compound; symmetry; method; specific surface energy [J/m2]
CdTe(010); Pnma, #62; r2SCAN+rVV10; 0.28
Ca₂Si(100); P4/nmm, #129; r2SCAN meta-GGA; 0.59